First-principles data

- MgY₂ScP (space group P4/mmm, tetragonal): r2SCAN meta-GGA ΔEf -0.64 eV per atom
- wolframite-type InVO₄: r2SCAN meta-GGA static dielectric constant κ 29.8
- TiNbSn₂As₂ (space group P4mm, tetragonal): HISS density of electronic states g(E) within roughly 0.2 eV on either side of the Fermi level 0.171 states/eV per atom
- Pb2Zn3S2Te3 (space group R3m): PBE0+SOC theoretical Eg^dir 1.372 eV